DFT results

When the (100) 180° DW in polar Pca21-phase ZrO2 (tetragonal distortion pattern preserved, polar layers aligned, strain perpendicular to the polar axis of 0% along a and +3% along b) is calculated with LDA on r²SCAN+rVV10 geometries (remark: not checked against measurements), the σ_DW is 170.1 mJ/m² and the domain-wall migration barrier for a one-step shift of the whole wall, with O staying in its cation tetrahedron is 87.8 mJ/m².
When the (010) 180° DW in polar Pca21-phase HfO2 (with the tetragonal pattern reversed and the polar layers shifted by half a cell, at -3% biaxial strain across the polar axis) is calculated with LDA on r²SCAN+rVV10 geometries (remark: not checked against measurements; the cell's two walls differ), the σ_DW is 310.8 mJ/m² and the domain-wall migration barrier for a one-step shift of the whole wall, with O staying in its cation tetrahedron is 338.5 mJ/m².
When the 180° domain wall on (010) in polar orthorhombic (Pca21) Hf0.5Zr0.5O2 (with the tetragonal pattern reversed and the polar layers in register, which is locally Pbca, cations ordered in planes that alternate along c, at -2% biaxial strain across the polar axis) is calculated with r²SCAN+rVV10 (remark: not checked against measurements), the σ_DW is -69.7 mJ/m², the domain-wall migration barrier for a one-step move of the whole wall, oxygen crossing the cation plane is 183.7 mJ/m², the ΔP across the domain wall (oxygen crossing the cation plane) is 131.5 μC/cm² and the excess length normal to the domain wall is -4 pm.